PbNiTi (P-4m2), (100) slab, nonmagnetic calculation | PBEsol | surface energy: 1.70 J/m2
IrMn2O6 (P4_2/mnm) | r²SCAN+U | calculated band gap: 0.00 eV
OsFePb2O6 (R3) | HSE06 | calculated least direct gap: 2.17 eV | density: 10.06 g/cm³ | energy above competing phases: 36 meV/atom
MnFe4Co5 (P4/m) | r2SCAN | density: 8.29 g/cm³ | energy above competing phases: -1 meV/atom | cohesive energy: 4.77 eV/atom | states at Fermi level: 0.18 per eV per atom
SnAl2MgP4 (I-4) | r2SCAN | shear modulus: 40 GPa | Young's modulus: 101 GPa
Sc6Si10O29 (P-1) | r2SCAN | formation energy: -3.30 eV/atom
OsIr3Al4 (Im-3m) | PBEsol | magnetic moment: 0.00 μB/atom
AlCaN (P4/nmm) | r2SCAN | width of the hyperbolic range of photon energy: 1.51 eV | chroma C*: 16 | lightness L*: 60 | redness a*: 16 | yellowness b*: -2 | least plasma energy over polarisations: 1.15 eV